* hydrogen–vacancy complex (one H in V_O) in amorphous InGaZnO₄ quenched at a rate of 270 K ps⁻¹, 3-site average, local environment 2 In + 1 Ga: HSE06 (remark: a learned potential made the glass; not checked against measurements) ΔE_fill per H from H₂ gas, empty vacancy q = 0, filled vacancy q = +1, EF at CBM (negative = energetically favourable) -0.31 eV